First-principles data

Compound; Symmetry; System; Functional; Remark; Result; measured
Sn2Si3Ge5; R3m; +2.25% shear strain between [0001] and [1-100]; PET-OMAD-S (machine-learned potential); without LO-TO splitting; highest phonon wavenumber at q = 0 (without LO–TO splitting) 378 cm-1; -
Zr2S2SeTe; P3m1; +1.5% isotropic strain within the (0001) plane; LDA; without LO-TO splitting; highest phonon wavenumber at q = 0 (without LO–TO splitting) 312 cm-1; -
zinc blende Si0.5Ge0.5; -; uniaxial strain ∥ [110]: +1.5%; HSE06; -; softest optical mode frequency at q = 0 (negative if unstable) 415.6 cm-1; -
Na4BaAs2; R-3m; -; WC; -; Debye temperature from elastic constants 252.2 K; -
Ba2SiGeSe6; C2; -; HSE06; -; "crystallographic density Dx 4.698 g/cc; ⟨dNN⟩ 2.492 Å; length of lattice vector a 11.75 Å; cell length b 9.529 Å; lattice constant c 5.374 Å; β (conventional cell) 94.08 degrees"; -
InGa2P3; P3m1; (0001)-plane biaxial strain: +1.6%, cell clamped out of plane; LDA; -; computed Eg 0.79 eV; -
CuIn3Sb2Te2; P-4m2; uniaxial strain ∥ [100]: -2%; r2SCAN; -; "total energy per atom referenced to zero strain 2.535 meV atom⁻¹; stress along the uniaxial loading direction (positive for tension) -1.245 GPa"; -
In4N2PBi; P3m1; -; PET-OMat-S (machine-learned potential); doubtful: the cell is unstable against strain in DFT; "isotropic shear modulus μ (Hill approximation) 15.40 GPa; Hill-averaged Young's modulus 42.20 GPa; elastic constant C11 79.54 GPa; elastic constant C12 46.69 GPa; elastic constant C13 33.82 GPa; elastic constant C33 101.5 GPa"; -
In3BN2P2; P-4m2; -; rev-vdW-DF2; -; average volume per atom 17.2 Å^3/atom; -
TiTaMoIr; F-43m; -; PBEsol; -; "softest optical mode frequency at q = 0 (negative if unstable) 162.5 cm-1; electron-phonon interaction constant lambda 0.168; electron mean free path (EMFP) at 300 K 22.25 nm"; -
MgVFe4; F-43m; fixed MgTiFe4 cell; PBEsol; doubtful; "DOS within ~0.2 eV of EF 0.774 states/eV per atom; spin polarization ratio near the Fermi energy -3.39 %; largest single-site spin moment (m_max) 1.800 μ_B"; -
LuPt2Al3; P6/mmm; -; PBEsol; -; bulk resistivity at room temperature 26.4 μΩ-cm; -
SnC; P3m1; (0001)-plane biaxial strain: +2.4%, cell clamped out of plane; r2SCAN; doubtful; "average ε∞ 10.18; isotropically averaged refractive index n(λ → ∞) 3.191"; -
Au2PdIn; I-4m2; -; r2SCAN; -; "DOS within ~0.2 eV of EF 0.371 states/eV per atom; unscreened plasma energy averaged over polarisation directions 7.511 eV; basal-plane Drude plasma energy ħω_p 7.000 eV; ħω_p,c 8.442 eV; mean ρ0 × λ over crystal directions 9.096 10⁻¹⁶ Ω m²; ρ0λ within the basal plane 9.655 10⁻¹⁶ Ω m²"; -
MgCN2; R-3m; -0.5% uniaxial strain along [0001]; GW (G0W0 from r²SCAN); -; computed direct gap Eg,dir 6.716 eV; -
Co4HfZrGe4; Cmmm; -; AM05; doubtful: it includes the strain energy of another functional's geometry; excess enthalpy over a mechanical mixture of I4/mmm Co2ZrGe2 and I4/mmm Co2HfGe2 -0.181 meV atom⁻¹; -
Al8C2S7O; Cm; -; r2SCAN; doubtful: the cell and its end members may not have kept one structure; excess enthalpy over a mechanical mixture of Cmc21 Al4CO4 and Cmc21 Al4CS4 79.90 meV atom⁻¹; -
Ta2BeNb3; R-3m; -; r2SCAN; -; formation enthalpy 0.15 eV atom⁻¹; -
Sc2SeP; P6_3/mmc; -; MACE-MPA-0 (machine-learned potential); -; B0 84 GPa; -
AgInTe2; R-3m; -; LDA; -; ⟨vF⟩ 6.879 10⁵ m/s; -
Y6Ge3Se2S; C2/m; +0.75% isotropic strain within the (001) plane; PBEsol; -; softest optical mode frequency at q = 0 (negative if unstable) 97.18 cm-1; -
Cd5ZnSe2Te4; P3m1; -; r²SCAN0; -; computed direct gap Eg,dir 2.081 eV; -
RuWCN; I4_1md; -; PET-OMat-S (machine-learned potential); -; average volume per atom 10.8 Å^3/atom; -
Cs2Be2Br5Cl; Cm; -; PBEsol; -; "speed of sound (longitudinal, polycrystalline) 2.003 km/s; transverse wave speed cT in a polycrystalline solid 1.065 km/s; Debye temperature from elastic constants 111.5 K"; -
ordered Hf0.5Zr0.5N; P4/mmm; -; r2SCAN; -; "crystallographic density Dx 10.46 g/cc; ⟨dNN⟩ 2.277 Å; length of lattice vector a 3.222 Å; lattice constant c 4.554 Å; shortest interatomic distance involving Zr 2.277 Å"; -
SrPtGe3; I4mm; uniaxial strain ∥ [001]: +2.4%; WC; -; computed Eg 0.00 eV; unstrained SrPtGe3 (BaNiSn3 type, I4mm): band gap 0 eV (a metal, no gap)
ordered HgS0.5Te0.5; P-4m2; +1% isotropic strain within the (001) plane; LDA; -; "total energy per atom referenced to zero strain 0.805 meV atom⁻¹; avg. in-plane stress (+ = tension) 0.431 GPa"; -
Ca2NH; R-3m; -; G0W0+BSE; -; "binding energy Eb of the lowest-energy direct exciton 0.421 eV; spectral position of the lowest-energy bright exciton 2.962 eV; n at 589 nm including e–h interaction 2.427"; -
Rb2VCl3F; Immm; +2.4% uniaxial strain along [001]; r²SCAN+D3(BJ); not the ground state; total magnetic moment per atom 0.43 μ_B/atom; -
Ga2AlBN4; P-42m; applied [100]–[001] shear of +1.5%; DSH; -; computed direct gap Eg,dir 4.693 eV; -
Sr2LaNbO6; C2/m; -; PBEsol; without LO-TO splitting; highest phonon wavenumber at q = 0 (without LO–TO splitting) 748 cm-1; -
Zr2TiPdSi4; Pm; -; rMS-RPBEl; -; DOS within ~0.2 eV of EF 0.507 states/eV per atom; -